barium tin copper selenide BaSnCuSe3 (space group P21/m, monoclinic), biaxial ε_∥ = +1%, (010) plane; MACE-MPA-0 (machine-learned potential); E_strain: 0.943 meV/atom; mean in-plane stress σ_∥ (positive = tensile): 0.510 GPa